First-principles data

formula & symmetry & theory & remark & E$_f$ [eV per atom] \\
\hline
RbK3N4F2 & Cm & DFT (PBEsol) & - & -1.2 \\
monoclinic ZnCu$_2$SiSe$_2$Te$_2$ & C2, No. 5 & r2SCAN+rVV10 & - & -0.3 \\
monoclinic ordered Sn$_{0.25}$Si$_{0.75}$ & Cm, No. 8 & HSE06 hybrid DFT & - & 0.1 \\
tetragonal GeSi$_5$C$_6$ & P$\bar{4}$m2, No. 115 & PET-OMat-S (machine-learned potential) & - & -0.2 \\
tetragonal AlHf$_4$P & I422, No. 97 & r2SCAN meta-GGA & - & -0.8 \\
orthorhombic ordered Zr$_{0.5}$Ti$_{0.5}$Si$_2$ & Amm2, No. 38 & PET-OMat-S (machine-learned potential) & - & -0.6 \\
tetragonal Sn$_2$Ni$_2$CaO$_7$ & I4/mmm, No. 139 & DFT (PBEsol) & not the ground state & -1.4 \\
Y2HfInN & P4/mmm & SevenNet-0 (machine-learned potential) & - & -1.0 \\